Calculated properties

compound & space group & system & functional & remark & result \\
\hline
Al4BP5 & Cm & - & GGA-PBE & doubtful & conduction-band effective mass 0.42 m₀ \\
gamma-phosphorus(V) nitride & - & (100) surface plane, 6.5 Å slab & GGA-PBEsol & - & surface energy per unit area 3.7 J m-2 \\
NaInS$_2$ & R-3m, No. 166 & (11-20) surface plane, 7.6 Å slab & GGA-PBE & - & EA 3.4 eV \\
TaNbW3 & I4mm & (110) surface, 4.6 Å film & GGA-PBE & - & surface energy per unit area 2.9 J m-2 \\
Li4PdCdIn2 & R3m & neutral Cd vacancy, 32-atom cell & GGA-PBEsol & - & DOS within ~0.4 eV of E$_F$ 0.349 states/eV per atom \\
Y2Sc2InN5 & C2/m & (100) surface, 9.4 Å film & GGA-PBE & - & vacuum work function 3.0 eV \\
In$_3$AlNP$_3$ & Amm2, No. 38 & neutral indium vacancy defect (next to 1 N), cell size N$_{atoms}$ = 32 & r²SCAN+rVV10 & - & net spin magnetic moment per cell 1.033 μ_B; largest local spin magnetic moment μ$_{spin}$ 0.481 μ_B \\
C15 Mg$_2$La & Fd-3m, No. 227 & silver atom occupying a magnesium lattice site, 1 in every 16 substituted & PET-OMAD-S (machine-learned potential) & - & energy of substitution -0.5 eV \\